compound, space group, system, functional, remark, cell volume per atom [Å3/atom]
HfZr2S5Te, No. 1, biaxially strained by +2% in the (001) plane, HSE06+D3, -, 25.7
TaRh2, Cmmm, +0.75% biaxial strain in the (100) plane, r²SCAN, -, 15.0
LaBiS, No. 129, biaxially strained by -2.4% in the (001) plane, GGA-PBEsol, -, 26.0
Mn23Si6, No. 225, external pressure of 1.5 GPa, r²SCAN, doubtful, 14.2
SnSeTe, No. 24, -, r²SCAN, doubtful: two programs disagree under PBEsol, 36.7
TiZn2Al5, No. 12, biaxially strained by -2% in the (010) plane, HSEsol, -, 15.3
AgNi2IO6, R3, -2% biaxial strain in the (0001) plane, PET-OMat-S (machine-learned potential), not the ground state, 11.7
SrMg2InGe, I4mm, -, PET-MAD-S 1.6 (machine-learned potential), -, 25.5
SrCuSn2Ge, I4mm, -, r2SCAN+rVV10, -, 23.4
CaMgMo2N6, No. 1, biaxially strained by +2% in the (010) plane, GGA-PBEsol, doubtful: it relaxed to a cell whose proportions differ from the given one's by over 8%, 14.1
Ti2Ta2CoAl7, No. 44, biaxially strained by -1.5% in the (001) plane, PET-OMat-S (machine-learned potential), -, 15.3
CaRuPb2O6, R3, R3 order with 43% unlike pairs, MACE-MPA-0 (machine-learned potential), -, 14.5